Calculated properties

Compound; Space group; Theory; Remark; Result
BaCaHgSb2; Cmc21; hybrid DFT (HSE06); -; "calculated Eg (direct) 0.65 eV; bandgap calculated with spin–orbit coupling (SOC) 0.43 eV; calculated min. direct gap (incl. SOC) 0.45 eV"
Na7O2I2Cl; I4/mmm; DFT (r2SCAN); -; "calculated Eg (direct) 2.90 eV; bandgap calculated with spin–orbit coupling (SOC) 2.88 eV"
NaBaScF6; P-31c; hybrid DFT (HSE06); -; "calculated Eg (direct) 9.17 eV; bandgap calculated with spin–orbit coupling (SOC) 9.16 eV"
C14H4N2O8Zn2; P42/mnm; r2SCAN+rVV10; -; calculated Eg (direct) 2.79 eV
cubic perovskite CsCaBr3; Pm-3m; hybrid DFT (HSE06); -; "calculated Eg (direct) 5.97 eV; bandgap calculated with spin–orbit coupling (SOC) 5.62 eV"
Fe2ScO2(BO3); Pbam; hybrid DFT (HSE06); -; calculated Eg (direct) 2.84 eV
Gd2Si2O7; P41212; hybrid DFT (HSE06); -; calculated Eg (direct) 6.74 eV
Ce3TiO7; Cmcm; hybrid DFT (HSE06); -; calculated Eg (direct) 0.40 eV
SmB6O8[B(OH)3](OH)5; P-1; hybrid DFT (HSE06); 4f levels left out; calculated Eg (direct) 7.82 eV
Sr7Hf(BO3)6; R-3; hybrid DFT (HSE06); -; "calculated Eg (direct) 6.16 eV; bandgap calculated with spin–orbit coupling (SOC) 6.12 eV; calculated min. direct gap (incl. SOC) 6.15 eV"
kutnohorite CaMn(CO3)2; -; hybrid DFT (HSE06); -; calculated Eg (direct) 5.63 eV
Ba2IrTaO6; Fm-3m; hybrid DFT (HSE06); -; "calculated Eg (direct) 3.26 eV; bandgap calculated with spin–orbit coupling (SOC) 3.12 eV; calculated min. direct gap (incl. SOC) 3.17 eV"